Calculated properties

homogeneous gas-phase protolytic reaction between MoOCl4 and PH3 producing MoO(PH2)Cl3 and HCl; ωB97X-D3(BJ); activation entropy ΔS‡ at 298 K and 1 bar for the singlet pathway from isolated reactants: -152.1 J/(mol K); ΔZPVE from the separated reactants to the singlet TS: -0.2 kJ mol⁻¹
bimolecular gas-phase abstraction step SiH3 + WOF4 → SiH3F + WOF3; ωB97X-D3(BJ); entropy of activation at 298 K and 1 bar (doublet pathway, from separated reactants): -147.9 J/(mol K); ΔE_ZPE (doublet TS minus separated reactants): 8.0 kJ mol⁻¹
the gas-phase ligand exchange HfF4 + SiH(CH3)3 → HfHF3 + SiF(CH3)3; ωB97X-D3(BJ); activation entropy ΔS‡ at 298 K and 1 bar for the singlet pathway from isolated reactants: -160.2 J/(mol K); ΔZPVE from the separated reactants to the singlet TS: 4.1 kJ mol⁻¹
gas-phase protolysis Cu(P(CH3)3)Cp + CH3OH → Cu(P(CH3)3)(CH3O) + CpH; ωB97X-D3(BJ); activation entropy ΔS‡ at 298 K and 1 bar for the singlet pathway from isolated reactants: -167.3 J/(mol K); ΔZPVE from the separated reactants to the singlet TS: -8.0 kJ mol⁻¹
the gas-phase protolysis Rh(CH3O)F5 + CH3OH → Rh(CH3O)2F4 + HF; ωB97X-D3(BJ) (remark: spin-contaminated; a ground state's spin is unsure); activation entropy at 298 K and 1 bar from separated reactants, quartet path: -131.0 J/(mol K); ZPE(TS) − ZPE(reactants), quartet path, reactants at infinite separation: -10.1 kJ mol⁻¹
ligand-exchange pathway from InCl3 + GeH4 to InHCl2 + GeH3Cl in the gas phase; ωB97X-D3(BJ); activation entropy ΔS‡ at 298 K and 1 bar for the singlet pathway from isolated reactants: -130.9 J/(mol K); ΔZPVE from the separated reactants to the singlet TS: 3.1 kJ mol⁻¹
homogeneous gas-phase protolytic reaction between Ta(CH3O)(CH3)3Cl and CH3OH producing Ta(CH3O)2(CH3)3 and HCl; ωB97X-D3(BJ); activation entropy ΔS‡ at 298 K and 1 bar for the singlet pathway from isolated reactants: -168.7 J/(mol K); ΔZPVE from the separated reactants to the singlet TS: -6.5 kJ mol⁻¹
homogeneous gas-phase protolytic reaction between TiF4 and CH3SH producing Ti(CH3S)F3 and HF; ωB97X-D3(BJ); activation entropy ΔS‡ at 298 K and 1 bar for the singlet pathway from isolated reactants: -146.7 J/(mol K); ΔZPVE from the separated reactants to the singlet TS: -2.4 kJ mol⁻¹
gas-phase oxidative addition Mo(EtCp)2 + H2O → MoH(EtCp)2(OH); ωB97X-D3(BJ); activation entropy ΔS‡ at 298 K and 1 bar for the singlet pathway from isolated reactants: -172.5 J/(mol K); ΔZPVE from the separated reactants to the singlet TS: 2.4 kJ mol⁻¹
gas-phase oxidative addition Pt(CH3)2(cod) + CH3CH2I → Pt(C2H5)(CH3)2(cod)I, cod: 1,5-cyclooctadiene; ωB97X-D3(BJ); activation entropy ΔS‡ at 298 K and 1 bar for the singlet pathway from isolated reactants: -172.6 J/(mol K); ΔZPVE from the separated reactants to the singlet TS: 0.8 kJ mol⁻¹
ligand-exchange pathway from Ti(CH3)I3 + Al(CH3)3 to Ti(CH3)2I2 + Al(CH3)2I in the gas phase; ωB97X-D3(BJ); activation entropy ΔS‡ at 298 K and 1 bar for the singlet pathway from isolated reactants: -182.2 J/(mol K); ΔZPVE from the separated reactants to the singlet TS: 5.4 kJ mol⁻¹
oxidative addition of SiH2Cl2 to Ir(hfac)(CO)2 in the gas phase, giving Ir(SiH2Cl)(hfac)Cl(CO)2, hfac: hexafluoroacetylacetonate; ωB97X-D3(BJ); activation entropy ΔS‡ at 298 K and 1 bar for the singlet pathway from isolated reactants: -176.6 J/(mol K); ΔZPVE from the separated reactants to the singlet TS: 0.9 kJ mol⁻¹
the gas-phase reaction MoH2Cp2 + cyclo[CH2SiH2CH2SiH2] → MoH(CH2SiH2CH2SiH3)Cp2, second reactant: a molecular model of a carbosilane ring of two Si; surface modeled: a low-k organosilicate; ωB97X-D3(BJ); activation entropy ΔS‡ at 298 K and 1 bar for the singlet pathway from isolated reactants: -163.3 J/(mol K); ΔZPVE from the separated reactants to the singlet TS: -2.2 kJ mol⁻¹
gas-phase ligand exchange SiH(N(CH3)2)3 + Zn(C2H5)2 → SiH(CH2CH3)(N(CH3)2)2 + Zn(N(CH3)2)(C2H5); ωB97X-D3(BJ); activation entropy ΔS‡ at 298 K and 1 bar for the singlet pathway from isolated reactants: -227.7 J/(mol K); ΔZPVE from the separated reactants to the singlet TS: 12.0 kJ mol⁻¹
Ti(CH3)Cl3 + (CH3)3CNH2 → Ti((CH3)3CNH)Cl3 + CH4 (protonolysis, gas phase); ωB97X-D3(BJ); activation entropy ΔS‡ at 298 K and 1 bar for the singlet pathway from isolated reactants: -185.3 J/(mol K); ΔZPVE from the separated reactants to the singlet TS: -4.0 kJ mol⁻¹
homogeneous gas-phase protolytic reaction between SiHCl2I and HI producing SiCl2I2 and H2; ωB97X-D3(BJ); activation entropy ΔS‡ at 298 K and 1 bar for the singlet pathway from isolated reactants: -143.8 J/(mol K); ΔZPVE from the separated reactants to the singlet TS: 0.8 kJ mol⁻¹
the gas-phase abstraction Sn(CH3)4 + CH3 → Sn(CH2)(CH3)3 + CH4; ωB97X-D3(BJ); entropy of activation at 298 K and 1 bar (doublet pathway, from separated reactants): -104.9 J/(mol K); ΔE_ZPE (doublet TS minus separated reactants): -2.6 kJ mol⁻¹
the gas-phase protolysis Ru(Me-amd)2(CO)2 + (CH3)3CNH2 → Ru((CH3)3CNH)(Me-amd)(CO)2 + HMe-amd, HMe-amd: N,N'-dimethylacetamidine, Me-amd: N,N'-dimethylacetamidinate; ωB97X-D3(BJ); activation entropy ΔS‡ at 298 K and 1 bar for the singlet pathway from isolated reactants: -212.3 J/(mol K); ΔZPVE from the separated reactants to the singlet TS: -0.6 kJ mol⁻¹
ligand-exchange pathway from CrO2Cl2 + SiH2I2 to CrO2ClI + SiH2ClI in the gas phase; ωB97X-D3(BJ); activation entropy ΔS‡ at 298 K and 1 bar for the singlet pathway from isolated reactants: -178.8 J/(mol K); ΔZPVE from the separated reactants to the singlet TS: 2.6 kJ mol⁻¹
VOCl3(g) + CH3CH(CH3)OH(g) → VO(CH3CH(CH3)O)Cl2(g) + HCl(g); ωB97X-D3(BJ); activation entropy ΔS‡ at 298 K and 1 bar for the singlet pathway from isolated reactants: -176.8 J/(mol K); ΔZPVE from the separated reactants to the singlet TS: -10.5 kJ mol⁻¹
ligand-exchange pathway from HfHCl3 + SiH4 to HfH2Cl2 + SiH3Cl in the gas phase; ωB97X-D3(BJ); activation entropy ΔS‡ at 298 K and 1 bar for the singlet pathway from isolated reactants: -151.1 J/(mol K); ΔZPVE from the separated reactants to the singlet TS: 10.5 kJ mol⁻¹
the gas-phase ligand exchange HfH2(CH3O)2 + AlH3 → HfH3(CH3O) + AlH2(CH3O); ωB97X-D3(BJ); activation entropy ΔS‡ at 298 K and 1 bar for the singlet pathway from isolated reactants: -174.3 J/(mol K); ΔZPVE from the separated reactants to the singlet TS: 15.0 kJ mol⁻¹
gas-phase protolysis Mo((CH3)3CN)2(N(CH3)2)2 + CH3CH(CH3)OH → Mo(CH3CH(CH3)O)((CH3)3CN)2(N(CH3)2) + HN(CH3)2; ωB97X-D3(BJ); activation entropy ΔS‡ at 298 K and 1 bar for the singlet pathway from isolated reactants: -228.8 J/(mol K); ΔZPVE from the separated reactants to the singlet TS: 0.8 kJ mol⁻¹
gas-phase protolysis Pt(CH3)(cod)I + HI → Pt(cod)I2 + CH4, cod: 1,5-cyclooctadiene; ωB97X-D3(BJ); activation entropy ΔS‡ at 298 K and 1 bar for the singlet pathway from isolated reactants: -159.5 J/(mol K); ΔZPVE from the separated reactants to the singlet TS: 1.9 kJ mol⁻¹